Calculated properties

formula; case; functional; remark; adsorption energy, negative when adsorption is favourable [eV]
HexSH adsorbed on bare Co(0001); coverage 0.68 per nm², intact; vdW-DF2; "the same calculation in r2SCAN+rVV10 missed its lab check; at best metastable, as a reacted form is lower in r2SCAN+rVV10"; -0.83
MgCp2 adsorbed on α-cristobalite SiO2(101) with 2.4 OSiMe3 and 2.4 OH per nm²; non-dissociative adsorption, θ = 0.61 nm⁻²; r²SCAN+rVV10; "not checked against measurements; one of several forms of this termination"; -0.46